Simulation summary

With vdW-DF3-opt1, we obtain for IrPd2NiSi4 (No. 6) a cell volume per atom of 14.0 Å³ per atom.